Cs2ClF (No. 123) | SevenNet-l3i5+D3(BJ) (machine-learned potential) (remark: doubtful: the cell and its end members may not have kept one structure) | energy relative to the composition-weighted average of CsF and CsCl in their Fm-3m forms: 75.98 meV atom⁻¹